nickel hafnium arsenide NiHfAs2, slab cut parallel to the (100) plane, ~10 Å thick, indexed on the ordered crystal's axes, outermost As replaced by Bi by HSE => D(E) averaged from about 0.2 eV below to about 0.2 eV above EF 0.441 states/eV per atom